First-principles data

crystal & system & functional & remark & result \\
\hline
electron-attachment-induced fragmentation of vapor-phase ZnH(NH2) into Zn(NH2)⁻ and neutral H & - & r²SCAN-D4//ωB97X-D3(BJ) & not checked against measurements & thermochemical threshold at 0 K 2.28 eV \\
SiHMe3 adsorbed on Mo(110), with half a layer of O in threefold hollows (2×1) & coverage 0.89 × 10¹⁴ cm⁻², molecular state & vdW-DF2 & at best metastable, as a reacted form is lower in r2SCAN+rVV10 & d_min(H_ads-Mo_surf) 2.09 Å \\